formula	case	method	remark	shift in electron barrier height (positive if the EWF increases) [eV]
interstitial oxygen in an amorphous HfO2 stack between TaN(001) electrodes	1.9 Å from the electrode's outer plane at interface 2, 8.0×10¹³ per cm²	LAK	one site in one model; includes a wider rearrangement of the stack; only its sign was checked against measurements	-0.13
interstitial hydrogen in an m-ZrO2(010) stack contacted on both sides by TiN(001) electrodes, with an O excess of 5.5 nm⁻²	2.0 Å from the electrode's outer plane at interface 1, 9.2×10¹³ per cm²	r2SCAN meta-GGA	one site in one model; only its sign was checked against measurements	-0.10
C-for-O substitution in the Mo(110)/a-SiO2/Mo(110) stack (excess O: 1.8 nm⁻²)	1.4 Å from the electrode's outer plane at interface 1, at a site bonded to 2 Mo + 1 Si, 8.9×10¹³ per cm²	HSE06 hybrid DFT	one site in one model; includes a wider rearrangement of the stack; only its sign was checked against measurements	0.10
La replacing Al in the TiN(001) / a-Al2O3 / TiN(001) stack	3.0 Å from the electrode's outer plane at interface 1, at a site bonded to 4 O, 8.6×10¹³ per cm²	HSE06 hybrid DFT	one site in one model; includes a wider rearrangement of the stack; only its sign was checked against measurements	0.11